Simulation summary

Q: What does r²SCAN+rVV10 give for an unsupported 8-cation-layer (001) slab cleaved from ferroelectric o-Hf0.5Zr0.5O2 (Pca21) (polar axis c, Hf and Zr in alternate planes, in-plane lattice relaxed, with areas as cut, bare, faces named by its polarization as cut) (remark: not checked against measurements)?
A: The parent bulk phase energy with the monoclinic (P21/c) bulk set to zero is 39.3 meV per cation.

Task: estimate the PBEsol result for polar orthorhombic (Pca21) HfO2 with uncompensated vacancies on 4.69% of the O sites (stress-free, Hf32O61 cell, uniform polarization reversal with the polar and spacer layers swapping roles) (remark: not checked against measurements).
Answer: polarisation switching barrier 75.5 meV per formula unit, ΔE(reversed − initial), same dopant site occupancy 19.1 meV per formula unit and ferroelectric polarization P_s along c, half of the total reversal 2P_s 55.6 μC cm⁻²

Q: What does PBEsol give for a single Ru adatom on one layer of pseudomorphic Ag on W(110) (remark: the same calculation in r2SCAN+rVV10 missed its lab check on metal adatoms; the clean slab's structure differs between functionals; the added element's arrangement is assumed)?
A: The adsorption energy relative to the free atom (negative = bound) is -3.734 eV.

Task: estimate the r²SCAN result for a Zn atom (bonded to 4 O; 3.25 Å from the defect) at an O vacancy (charge +2; the missing O was bonded to 4 In; nearest metals In at 2.3 Å, In at 2.5 Å, In at 2.6 Å, In at 2.7 Å and Zn at 3.2 Å) in a-InZnO (In:Zn = 5:1) (remark: such values missed their lab check; a learned potential made the glass; the sign means little, as η is near 1).
Answer: ⁶⁷Zn quadrupole coupling C_Q (eQV_zz/h) 17.7 MHz and η (EFG) 0.90

Task: estimate the LAK on r²SCAN geometries result for a Zn atom (bonded to 3 O; to 4 O without the defect; 1.56 Å from the defect) at an O vacancy (charge 0; the missing O was bonded to 3 In and 1 Zn; nearest metals Zn at 1.6 Å, In at 1.6 Å, In at 2.3 Å, In at 2.5 Å and Ga at 3.6 Å) in amorphous InGaZnO4 (remark: such values missed their lab check; a learned potential made the glass).
Answer: ⁶⁷Zn quadrupole coupling C_Q (eQV_zz/h) -17.4 MHz

Q: What does PBEsol give for substitutional Cl on the Co site at the CSL interface of B20-type CoSi(001) against O-terminated α-quartz SiO2(0001) (one solute atom per 1.54 nm², matched at 8:7 surface cells, rotated by 0°, SiO2 strained by 2.9% and 1.8%) (remark: not checked against measurements; an idealized interface, with no sites tried inside the SiO2; the partner has distorted; the host has moments that may be an artifact; the interface was relaxed in a higher electronic state; the solute relaxes over 1 Å off that site)?
A: The solute binding energy at the most stable site relative to a substitutional site in bulk CoSi, negative if bound is -6.79 eV.

Q: What does r²SCAN + a Boltzmann size-effect model give for Li [Fm-3m] ((001) top surface, current along [110], single crystal with fully diffuse surfaces)?
A: The resistivity at 295 K for a film thickness of 5 nm is 15.5 micro-ohm cm, the resistivity at 295 K for a film thickness of 10 nm is 12.3 micro-ohm cm and the resistivity at 295 K for a film thickness of 20 nm is 10.5 micro-ohm cm.

Task: estimate the ωB97M-V//ωB97X-D3(BJ) result for the gas-phase ion-pair formation e⁻ + SnEtCl2 → SnEtCl⁺ + Cl⁻ + e⁻ (remark: not checked against measurements).
Answer: thermochemical reaction threshold ΔE(0 K) 7.16 eV

Q: What does harmonic transition-state theory on r²SCAN+rVV10//rev-vdW-DF2 give for the reaction Cu(acac)2* → Cu(CH3C(O)CHC(CH2)O)(acac)* + H* on Al-terminated θ-CuAl2(001) precovered with 2.7 CH3CH(CH2)CH3 per nm² (1.83 nm² cell, acac: acetylacetonate) (remark: the same calculation in rev-vdW-DF2 missed its lab check on clean surfaces' barriers; the surface itself rearranges; it may split as it lands; the search may have missed a lower arrangement of the layer; may be too fast, as any rise to the separated fragments isn't counted)?
A: The log10 of the rate constant of the forward reaction in s⁻¹ at 200 °C is 3.3, the log10 of the rate constant of the forward reaction in s⁻¹ at 300 °C is 4.8 and the log10 of the rate constant of the forward reaction in s⁻¹ at 400 °C is 5.9.

Q: What does r²SCAN give for a tin-on-silicon substitution in sinoite (Si2N2O) (in its lowest form at each charge) (remark: a doubtful state; not checked against measurements)?
A: The lowest principal elastic dipole moment at charge -2 and E_F = E_v (positive sign: defect expands the lattice) is 9.8 eV, the middle eigenvalue of the elastic dipole tensor, charge state -2, E_F at the valence band maximum (positive for lattice expansion) is 18.3 eV and the P_1 in the -2 charge state for E_F = E_v (elastic dipole principal values ordered P_1 ≥ P_2 ≥ P_3, positive for dilatation of the crystal) is 23.1 eV.

Q: What does r²SCAN ΔSCF on r²SCAN+rVV10 geometries give for a surface N atom (bonded to 2 Si, and to O of the adsorbate; 1.7 Å below the adsorbate-free surface's top heavy atom) beside intact adsorbed RuO4 on amorphous Si3N4 with 4.3 NH2 and 4.3 NH per nm² (coverage 0.86 per nm²) (remark: its lab check passed, but had no case like this; one small patch, and a learned potential made the glass; the surface is metastable, as it has a lower form; a bond of the surface opens)?
A: The N 1s BE (vs. E_vac of the adsorbate-free surface, one-point calibration to experiment) is 402.78 eV, the nitrogen 1s core-electron binding energy shift (ΔCEBE) from the same level in the substrate is 1.76 eV, the N 1s BE shift from the substrate line (initial-state part only) is 2.03 eV and the final-state term of ΔE_B(N 1s) relative to the substrate peak is -0.27 eV.

Task: estimate the r²SCAN+SOC + Boltzmann transport with a constant mean free path result for Mg5In2 [Ibam] (r2SCAN structure, axes c < a < b) (remark: the same calculation in r2SCAN missed its lab check).
Answer: normal Hall coefficient at 295 K (low field along a, negative for n-type conduction) -1.89 ×10⁻¹⁰ m³/C, ordinary low-field Hall coefficient R_H for B ∥ b at 295 K (negative for electrons) -1.32 ×10⁻¹⁰ m³/C, ordinary Hall coefficient R_0 in the low-field limit (T = 295 K, H ∥ c, negative for electrons) 0.380 ×10⁻¹⁰ m³/C and directionally averaged low-field Hall coefficient R_0 at T = 295 K -0.946 ×10⁻¹⁰ m³/C

Task: estimate the r²SCAN+rVV10//rev-vdW-DF2 result for the reaction CH3CO* + O* → CH2CO* + OH* on the Ru(0001) surface (remark: not checked against measurements).
Answer: energy of reaction with all species adsorbed separately 0.49 eV

Task: estimate the LAK result for La3Pd4Zn4 [Immm] (r2SCAN structure, axes a < b < c).
Answer: ρ₀λ product along a (constant mean free path approximation) 12.9 ×10⁻¹⁶ Ω m², ρ₀λ product along b (constant mean free path approximation) 19.5 ×10⁻¹⁶ Ω m², ρ₀λ product along c (constant mean free path approximation) 26.9 ×10⁻¹⁶ Ω m² and ratio λ/⟨σ⟩ of mean free path to direction-averaged conductivity (constant λ) 18.1 ×10⁻¹⁶ Ω m²

Q: What does r²SCAN+rVV10 give for one triplet O2 molecule in densified vitreous SiO2 (at one cell's lowest site, centred 2.96 Å from the nearest atom of the undisturbed glass, closest contact O to O 2.88 Å, at rest) (remark: the glass is a bond-switching model; the search can miss sites where the gas takes an electron or reacts)?
A: The guest harm. vib. freq. (highest, glass fixed) is 1640 cm⁻¹, the ω_harm of the guest (2nd highest mode, fixed host) is 120 cm⁻¹, the 3rd highest harmonic vibrational wavenumber of the guest in the rigid glass is 100 cm⁻¹, the 4th largest harmonic wavenumber of the guest species with the host immobilized is 90 cm⁻¹, the 5th largest harmonic wavenumber of the guest species with the host immobilized is 70 cm⁻¹ and the 6th largest harmonic wavenumber of the guest species with the host immobilized is 60 cm⁻¹.

Q: What does PBEsol give for CaRh6As4 [P-6m2] (r2SCAN structure)?
A: The ⟨v_F⟩ is 3.36 ×10⁵ m/s.